Computed values

| crystal | symmetry | system | method | remark | result |
|---|---|---|---|---|---|
| zinc-blende GaP | - | Cr<sub>Ga</sub> center, charge -2, spin 5/2, about Td symmetry, nucleus: Ga with 4 P at 2.35 to 2.36 Å, 7.72 Å from the atom with the most spin, mean of 12 alike | r2SCAN on HSE06 geometries | - | spin density integrated over the atom's Voronoi cell 0.004 electrons |
| the reaction MoO2(acac)2* → MoO(acac)2* + O* on Mo(321) precovered with 5.4 CH3 per nm² | - | 1.67 nm² cell, acac: acetylacetonate | harmonic transition-state theory on r2SCAN+rVV10//rev-vdW-DF2 | the same calculation in rev-vdW-DF2 missed its lab check on clean surfaces' barriers; the layer rearranges into a higher form than its reference, and a lower one may exist; the barrier may be far too high, as the path may not begin at the reactant's lowest pose; the search may have missed a lower arrangement of the layer; may be too fast, as any rise to the separated fragments isn't counted | log10(k<sub>f</sub>/s⁻¹) at 200 °C -4.8; log10(k<sub>f</sub>/s⁻¹) at 300 °C -1.6; log10(k<sub>f</sub>/s⁻¹) at 400 °C 0.7 |
| bare Ge(100), with buckled dimers (p(2×2)) | - | C atom (bonded to 3 H and C) of intact adsorbed Pt(MeCp)Me3, coverage 0.78 per nm² | HSE06 ΔSCF on r2SCAN+rVV10 geometries | not checked against measurements; partly dissociated, with a bond stretched by over 18%; at best metastable, as a reacted form is lower | core-level C 1s binding-energy shift (relative to C bonded to 3 H and C in gaseous Pt(MeCp)Me3) -1.01 eV |
| amorphous SiO<sub>2</sub> surface model (OH coverage = 4.1 nm⁻²) | - | band of the Si-O stretch of OH bonded to Si (one mode per cell) at the reacting site after the step O-H* + (O)2Hf(NEtMe)2* → (O)3Hf(NEtMe)* + HNEtMe (earlier: Hf(NEtMe)4 binds at O-H and loses NEtMe as HNEtMe, then the grafted group loses NEtMe as HNEtMe to another O-H), 1.5 nm² supercell | rev-vdW-DF2 | one small patch, and a learned potential made the glass; the product may have lower forms | average interatomic distance in the bonds that stretch 1.610 angstrom |
| Si(100)(2×1)-F, one F atop each dimer atom | - | etch step (*Si)2(*SiF)GeF + HF(g) → (*Si)2GeF2 + *SiHF (HF breaking the Ge-Si dimer bond; Ge in place of the reacting Si atom), surface unit cell of 1.18 nm² | rev-vdW-DF2//r2SCAN+rVV10 | r2SCAN+rVV10 missed its lab check on barriers | activation barrier relative to the adsorbed state 1.59 eV |
| gaseous 1,3-cyclohexadiene (chd) | - | C atom (bonded to H and 2 C; C-C 1.34 to 1.46 Å; one of 2 alike), free gas-phase molecule | all-electron r2SCAN ΔSCF on r2SCAN+rVV10 geometries | - | E<sub>B</sub>(C 1s) − E<sub>B</sub>(C 1s of C bonded to 4 H in gas-phase CH<sub>4</sub>) -0.65 eV |
| α-Al2O3 | R-3c | Ca on Al's site next to N on O's site, charge 0, atom: Al with 5 O at 1.77 to 2.16 Å and 1 N at 1.90 Å, 1.9 Å from the defect | HSE06 ΔSCF on r2SCAN geometries | such values missed their lab check, which had only other elements | Al 2p binding energy shift with respect to the pristine bulk -0.17 eV |
| diamond (C) | - | S<sub>C</sub>-S<sub>C</sub>, charge -1, spin 1/2, about Cs symmetry, nucleus: C with 2 C at 1.48 Å and 2 S at 1.66 to 1.92 Å, 1.66 Å from the atom with the most spin, mean of 2 alike | PBEsol on HSE06 geometries | - | ¹³C Fermi contact term a 14.4 MHz; axial component b of the carbon-13 hyperfine tensor (A∥ = a + 2b) 10.0 MHz; spin density integrated over the atom's Voronoi cell 0.092 electrons |